Crystal & System & Theory & Remark & Ga 2p XPS binding energy shift vs. the mean over Ga atoms in the defect-free film [eV] \\
\hline
low-density amorphous InGaZnO$_4$ (5.53 g/cm³) & Ga atom (neighbours O at 1.83, 1.87 and 1.88 Å; H at 1.62 Å; nearest metal Ga at 2.97 Å; 1.62 Å from the defect) at an O vacancy holding one H (charge -1; as H on metal; the missing O was bonded to 1 In, 1 Ga and 2 Zn; nearest metals Ga at 1.9 Å, Zn at 2.0 Å, In at 2.2 Å, Zn at 2.7 Å and Ga at 3.5 Å) & r2SCAN ΔSCF & not checked against measurements; a learned potential made the glass; it may ionize in a larger cell; metals trap two of the electrons, and in HSE06 such forms are almost never as stable as charge +1; without the cell's charged background, about 0.2 eV higher per unit of positive charge & 0.19 \\